With HSE06, we obtain for a sheet of MoO3 (both in-plane lattice constants changed by +1.5%) a calculated smallest direct gap of 4.134 eV.
With PBEsol, we obtain for trigonal Hf2O6Zr in P-3m1, #164 a calculated energy band gap of 3.41 eV.
With PBEsol, we obtain for tetragonal ordered AlP0.2As0.8 in I-4m2, #119 (remark: doubtful) a me* of 0.34 m0.
Calculations on tetragonal Ba3O9Ti2Zr in P4/mmm, #123 with MACE-MPA-0 (machine-learned potential) yield a formation energy from the elements of -3.26 eV/atom.
With SCAN, we obtain for orthorhombic Cu3Ni in Cmmm, #65 (at a pressure of 3 GPa) a calculated energy band gap of 0.00 eV. Measurements on Cu0.75Ni0.25 (alloy, Fm-3m) at ambient pressure find a band gap of 0 eV (metallic, no gap).
Calculations on L11 AgPt in R-3m, #166 with AM05 yield an atomic volume of 15.5 A^3/atom.
Calculations on monoclinic ordered Hg0.5Zn0.5Se0.25Te0.75 in Pm, #6 (biaxially strained by +2% in the (001) plane) with PBE yield a lattice parameter a of 7.875 angstrom, a cell length b of 4.538 angstrom, a lattice parameter c of 14.64 angstrom, a mass density of 6.413 g cm⁻³, a mean distance to the closest neighbouring atom of 2.680 angstrom and a smallest first-neighbour distance of zinc of 2.483 angstrom.
Calculations on rhombohedral ordered Sn0.5Ge0.5Te in R-3m, #166 (biaxially strained by +2% in the (11-20) plane) with PBEsol yield a lattice parameter c of 21.61 angstrom, a mass density of 6.361 g cm⁻³, a mean distance to the closest neighbouring atom of 3.025 angstrom, a smallest first-neighbour distance of germanium of 2.985 angstrom, a longest Ge–neighbour distance in the first coordination sphere of 3.034 angstrom and a strain along the (11-20) plane normal of -1.156 %.
Calculations on trigonal ordered Ga0.5Al0.5As in P3m1, #156 with PBE+D3(BJ) yield an atomic volume of 23.2 A^3/atom.
With PBE, we obtain for orthorhombic Al11Cu3Ni4 in Amm2, #38 a largest on-site spin moment of 0.000 Bohr magnetons.
With PBEsol, we obtain for orthorhombic Ge2TiV in Cmmm, #65 a density of states within about 0.2 eV of the Fermi energy of 0.718 states/eV per atom and an average band velocity magnitude at EF of 3.015 10⁵ m/s.
With LAK, we obtain for Li4TaIr3O8 in R-3m a calculated energy band gap of 0.00 eV.
Calculations on trigonal ordered AlSe0.75S0.25 in P3m1, #156 (biaxially strained by +2.4% in the (0001) plane) with r2SCAN+rVV10 yield a calculated energy band gap of 1.31 eV.
Calculations on Ag2NiSn in Pm with MACE-MPA-0 (machine-learned potential) yield a formation energy from the elements of 0.03 eV/atom.
Calculations on tetragonal AuNa2 in I4/mcm, #140 with r2SCAN yield a density of states within about 0.2 eV of the Fermi energy of 0.279 states/eV per atom.
Calculations on orthorhombic ordered PbZr0.5Ti0.5O3 in Pmm2, #25 (biaxially strained by -1.5% in the (100) plane) with PBE (remark: doubtful) yield a harmonic mean of the directional hole effective masses of 0.762 m0.
Calculations on monoclinic Al3B5N8 in Pm, #6 with PBE+D3(BJ) yield a me* of 1.16 m0.
Calculations on tetragonal Ru6TaW in P4/mmm, #123 with PET-OMat-S (machine-learned potential) yield a shear modulus (VRH average) of 135.7 GPa, a VRH-averaged elastic modulus E of 349.6 GPa, a single-crystal elastic constant C11 of 394.4 GPa, a single-crystal elastic constant C12 of 215.7 GPa, a single-crystal elastic constant C13 of 218.8 GPa and a single-crystal elastic constant C33 of 387.0 GPa.
Calculations on InB5As6 in Amm2 with GFN1-xTB (tight binding) (remark: doubtful: it relaxed to a cell whose proportions differ from the given one's by over 8%) yield an atomic volume of 17.5 A^3/atom.
Calculations on tetragonal ClNPb2 in P-4m2, #115 with PBEsol yield an atomic volume of 25.6 A^3/atom.
Calculations on CdPbO2 in P4mm (at 3 GPa) with rev-vdW-DF2 yield a change in cell volume of -8.308 %.
Calculations on monoclinic In3Na5O4 in C2/m, #12 (cell parameters taken from In3Ag5O4) with PBE yield a density of states within about 0.4 eV of the Fermi energy of 0.315 states/eV per atom.
With LDA (VWN), we obtain for Ni5Ge3 in C2/c (at 20 GPa) a density of states within about 0.4 eV of the Fermi energy of 0.485 states/eV per atom.
Calculations on Li2HfTeO6 in R3 with PBEsol yield a me* of 0.82 m0.